Calculated properties

When WMg3O6 (No. 148) is calculated with DFT (r2SCAN), the average electron effective mass is 4.20 m_0. We ran r2SCAN+U on SrCrF6 (C2/m) and found that its magnitude of e²qQ/h at the Cr site is 39.6 MHz and its highest Cr NQR frequency is 20.1 MHz. When Al2Au5Ag2 (No. 12) is calculated with DFT (r2SCAN), the atomic volume is 17.3 Å³ per atom. When KCmNb6Cl18 (No. 146) is calculated with r2SCAN+rVV10, the Bader partial charge averaged over K sites is 0.90 e, the mean net Bader charge per curium atom is 2.07 e, the Bader partial charge averaged over Nb sites is 1.39 e and the Bader partial charge averaged over Cl sites is -0.63 e. We ran DFT (r2SCAN) on MoPd5Au2 (I4/mmm) and found that its plasma energy ħω_p is 3.58 eV, its root mean square (RMS) electron velocity on the Fermi surface is 3.50 ×10⁵ m/s, its figure of merit ρ0λ is 15.0 ×10⁻¹⁶ Ω m², its minimum plasma energy ħω_p is 2.74 eV, its plasma frequency along the direction where it is highest is 3.93 eV and its ρ × λ (best axis) is 12.7 ×10⁻¹⁶ Ω m². We ran DFT (r2SCAN) on Mg2Sc (No. 139) and found that its lightness (L*) is 77, its redness (a*) is 5, its color parameter b* is -3 and its CIELAB chroma is 6. We ran DFT (r2SCAN) on MnVSi4 (No. 12) and found that its Re εr at 633 nm wavelength is 19 and its ε2 at 633 nm is 12. We ran DFT (r2SCAN) on Ca2Ni4Ge3P (P-4m2) and found that its 3d-projected local density of states at the Fermi level per eV per calcium atom is 0.32, its 3d-projected local density of states at the Fermi level per eV per nickel atom is 0.58, its 4s-projected local density of states at the Fermi level per eV per germanium atom is 0.052, its 4p-projected local density of states at the Fermi level per eV per germanium atom is 0.44 and its 3p-projected local density of states at the Fermi level per eV per phosphorus atom is 0.24. We ran DFT (r2SCAN) on Pt2YbB (No. 180) and found that its 5d-projected local density of states at the Fermi level per eV per ytterbium atom is 0.20, its 4f-projected local density of states at the Fermi level per eV per ytterbium atom is 4.45, its 5d-projected local density of states at the Fermi level per eV per platinum atom is 0.16 and its 2p-projected local density of states at the Fermi level per eV per boron atom is 0.23. When RuCu3F8 (No. 4) is calculated with r2SCAN+U, the average volume of copper atoms by Bader partitioning is 10.7 Å^3, the average volume of ruthenium atoms by Bader partitioning is 12.1 Å^3 and the average volume of fluorine atoms by Bader partitioning is 13.1 Å^3. We ran r2SCAN+rVV10 on Bi6Au2Pd (No. 14) and found that its Pd 4d orbital occupancy per atom is 9.3, its mean energy of the filled palladium 4d states measured from the Fermi level is -3.33 eV, its Au 5d orbital occupancy per atom is 9.6, its mean energy of the filled gold 5d states measured from the Fermi level is -4.90 eV, its Bi 6s orbital occupancy per atom is 1.9 and its mean energy of the filled bismuth 6s states measured from the Fermi level is -10.96 eV. When Pt2Bi3Te (P-3m1) is calculated with r2SCAN+rVV10, the Bader partial charge averaged over Pt sites is -0.80 e, the Bader partial charge averaged over Bi sites is 0.49 e and the Bader partial charge averaged over Te sites is 0.13 e. We ran DFT (r2SCAN) on RhV5Ge2 (No. 115) and found that its Ge 4p orbital occupancy per atom is 3.2 and its mean energy of the filled germanium 4p states measured from the Fermi level is -4.15 eV. When C6H6N4Ni (No. 60) is calculated with r2SCAN+rVV10 shifted to the HSE06 gap, the direct absorption edge (α = 1 μm⁻¹) is 4.73 eV, the calculated absorption onset energy minus bandgap is 0.45 eV, the direct absorption edge (α = 10 μm⁻¹) is 6.51 eV, the optical absorption coefficient for vertical transitions at a wavelength of 589 nm is 0.00 per μm and the η_max of an ideal 0.5 μm thick solar cell (direct transitions only) is 0.0 %. We ran DFT (r2SCAN) on the 119Sn Mössbauer parameters of Sn3InNb10Ta2 (No. 47) and found that its ⟨δ⟩ relative to CaSnO3 or SnO2 is 1.37 mm/s. When SnMn2 (No. 62) is calculated with DFT (r2SCAN), the formation enthalpy is -0.01 eV atom⁻¹. When MnCu2TeO6 (No. 146) is calculated with r2SCAN+U, the formation enthalpy is -1.19 eV atom⁻¹. We ran r2SCAN+U shifted to the HSE06 gap on FeMnK2Cl6 (No. 87) and found that its static refractive index n(0) is 1.75, its optical dielectric constant is 3.06, its refractive index at 589 nm is 1.78, its static electronic birefringence is 0.018, its birefringence at 589 nm is 0.022 and its νd is 34. We ran DFT (r2SCAN) on Rh5FeNb2 (No. 55) and found that its atomic volume is 14.3 Å³ per atom. When MnV3Nb2 (No. 194) is calculated with DFT (r2SCAN), the Bader partial charge averaged over Nb sites is 0.50 e, the Bader partial charge averaged over V sites is 0.07 e and the Bader partial charge averaged over Mn sites is -1.22 e. We ran DFT (r2SCAN) on YRhGa3 (Pm-3m) and found that its shortest Rh–Ga distance is 2.65 Å and its shortest Y–Ga distance is 2.95 Å. We ran DFT (r2SCAN) on Na7O2I3 (I4/mmm) and found that its stiffness coefficient c11 is 53.5 GPa, its stiffness coefficient c12 is 15.8 GPa, its stiffness coefficient c13 is 14.1 GPa, its stiffness coefficient c33 is 45.6 GPa, its stiffness coefficient c44 is 14.1 GPa and its stiffness coefficient c66 is 21.3 GPa. We ran r2SCAN+rVV10 on C16H13BN2 (P21) and found that its calculated minimum direct band gap is 2.27 eV. When IrMgGe (No. 62) is calculated with DFT (r2SCAN), the Bader partial charge averaged over Mg sites is 1.64 e, the Bader partial charge averaged over Ir sites is -1.55 e and the Bader partial charge averaged over Ge sites is -0.08 e.